DFT-r2SCAN predicts that Si substituting for Ni at the metastable form of the coincidence interface of Si-terminated NiSi2(111) with N-terminated TiN(111) (one antisite atom per 0.88 nm², matched at 7:12 surface cells, rotated by 10.9°, TiN strained by -2.8% and -2.8%) (remark: not checked against measurements; an idealized interface, with no sites tried inside the TiN; the clean interface may be only metastable; the conductor would break within itself first; the fracture surfaces are metastable) has a free-surface segregation energy from a substitutional site in bulk NiSi2 (negative if bound) (antisite atom on the TiN fracture surface) of -3.35 eV.